First-principles data

fcc Mg, substitutional gallium impurity, 1-in-27 replacement / DFT-PBEsol / energy of substitution -0.31 eV
K2Se (I4/mmm), P substituting for Se, under +1.5% of biaxial strain in the (001) plane, 1 in 8 / MACE-MPA-0 (machine-learned potential) (remark: doubtful) / energy of substitution 2.78 eV
pyrite FeS2, substitutional manganese on the iron site, 1-in-8 replacement / DFT-PBE / energy of substitution 0.24 eV
WMoCuAl5 (P4/mmm), Pd substituting for Cu, 1 in 4 / MACE-MPA-0 (machine-learned potential) / energy of substitution 0.11 eV
orthorhombic Cu3AsS4, substitutional phosphorus on the arsenic site, 1-in-4 replacement / DFT-PBEsol (remark: doubtful: it includes the strain energy of another functional's geometry) / energy of substitution -0.66 eV
Ti3SeS2 (P-6m2, no. 187), substitutional hafnium on the titanium site (next to 3 S and 3 Se), 1-in-12 replacement / SCAN (remark: doubtful: it includes the strain energy of another functional's geometry) / energy of substitution 0.07 eV
CaSeO4 (I41/a), F substituting for O, 1 in 16 / r2SCAN+D3(BJ) (remark: doubtful: it includes the strain energy of another functional's geometry) / energy of substitution -0.60 eV
GaInPAs (P-4m2, no. 115), substitutional lead on the gallium site, ε_biaxial = +1.5%, strain plane (001) in the ordered-cell basis, doping level 1/8 / DFT-PBEsol (remark: doubtful) / energy of substitution 1.45 eV
AlGaB2N4 (Cm, no. 8), substitutional indium on the gallium site, 1-in-4 replacement / PET-OMat-S (machine-learned potential) / energy of substitution 2.96 eV
eta-Ru2Zr4N, substitutional titanium on the zirconium site (6-fold site), 1-in-16 replacement / PET-OMat-S+D3(BJ) (machine-learned potential) / energy of substitution -0.36 eV
Re3MoS4Te4 (R3m, no. 160), substitutional antimony on the molybdenum site, 1-in-4 replacement / SevenNet-0 (machine-learned potential) / energy of substitution 2.50 eV
RuO2 (P42/mnm), Cl substituting for O, 1 in 16 / DFT-PBEsol / energy of substitution 2.47 eV
Ag2KSbS4 (I-42m, no. 121), substitutional manganese on the silver site, 1-in-8 replacement / MACE-MPA-0 (machine-learned potential) / energy of substitution -0.56 eV
Mg2Zn2SiGeS8 (C2/m), In substituting for Zn, 1 in 4 / DFT (r2SCAN) / energy of substitution -0.21 eV
Zn2Mg3O5 (R-3m, no. 166), substitutional fluorine on the oxygen site (site 3 of 3), 1-in-20 replacement / SevenNet-l3i5 (machine-learned potential) / energy of substitution 0.61 eV
rutile MgF2 (P42/mnm), Sb substituting for Mg, under -2.4% of biaxial strain in the (001) plane, 1 in 8 / DFT (LDA) (remark: doubtful: it includes the strain energy of another functional's geometry) / energy of substitution 7.68 eV
PbCa3F8 (Cmmm, no. 65), substitutional chlorine on the fluorine site (next to 3 Ca, 6 F and 1 Pb), 1-in-16 replacement / DFT-PBE / energy of substitution 2.95 eV
GeSi2C2Sn (P3m1, no. 156), substitutional phosphorus on the carbon site (next to 4 Si), 1-in-8 replacement / DFT (LDA) (remark: doubtful: it includes the strain energy of another functional's geometry) / energy of substitution -1.20 eV
Bi2Te3, substitutional sulfur on the tellurium site (6-fold site) in a sheet, 1-in-21 replacement / PET-OMat-S (machine-learned potential) / energy of substitution -0.12 eV
HfSnS4 (P3m1), Zr substituting for Hf, 1 in 4 / r2SCAN+D3(BJ) / energy of substitution 0.09 eV
CdInAlO4 (R3m), Pb substituting for Al, 1 in 4 / AM05 (remark: doubtful: it includes the strain energy of another functional's geometry) / energy of substitution 5.63 eV
Hg2STe (P3m1, no. 156), substitutional cadmium on the mercury site (next to 1 S and 3 Te), 1-in-18 replacement / PET-OMat-S (machine-learned potential) / energy of substitution -0.69 eV
ZnCdLi2F6 (R3, no. 146), substitutional sodium on the lithium site (3-fold site), 1-in-8 replacement / PET-OMAD-S (machine-learned potential) / energy of substitution 0.65 eV
SnZrHfSe6 (P3m1, no. 156), substitutional bromine on the selenium site (site 1 of 6), 1-in-24 replacement / DFT-PBE (remark: doubtful: it includes the strain energy of another functional's geometry) / energy of substitution -0.46 eV
PbSi5Ge6 (P3m1, no. 156), substitutional arsenic on the germanium site (site 2 of 6), 1-in-18 replacement / AM05 (remark: doubtful: it includes the strain energy of another functional's geometry) / energy of substitution 0.49 eV
AlGaP2 (R3m, no. 160), substitutional tin on the phosphorus site (next to 3 Al and 1 Ga), biaxial ε∥ = +4.5% in (0001) ({111} in cubic indices), 1/14 substitution / DFT-PBE (remark: doubtful: it includes the strain energy of another functional's geometry) / energy of substitution 2.54 eV
half-Heusler BiPtGd, substitutional tin on the bismuth site, 1-in-8 replacement / DFT-PBEsol / energy of substitution -0.10 eV
SnGe7 (Amm2, no. 38), substitutional aluminum on the tin site, 1-in-4 replacement / DFT (r2SCAN) / energy of substitution -0.07 eV
Hf5C3N2 (C2/m, no. 12), substitutional oxygen on the carbon site (site 1 of 2), 1-in-9 replacement / DFT-PBE / energy of substitution -3.19 eV
Ga3Al2As5 (Cm, no. 8), substitutional tin on the aluminum site (site 2 of 2), 1-in-6 replacement / DFT-PBEsol (remark: doubtful: it includes the strain energy of another functional's geometry) / energy of substitution 1.46 eV
AlGaO3 (R-3, no. 148), substitutional tin on the gallium site, 1-in-8 replacement / MACE-MPA-0 (machine-learned potential) / energy of substitution 1.68 eV
Si4C3Ge (Amm2, no. 38), substitutional phosphorus on the germanium site, 1-in-4 replacement / PET-MAD-S 1.6 (machine-learned potential) / energy of substitution -1.93 eV